Calculated properties

| crystal | symmetry | theory | remark | formation energy referenced to the Cm phases of Ga5P4As and Ga5N4As [meV atom⁻¹] |
|---|---|---|---|---|
| Ga5P3NAs | Cm | PBE+D3(BJ) | doubtful: it includes the strain energy of another functional's geometry | 54.98 |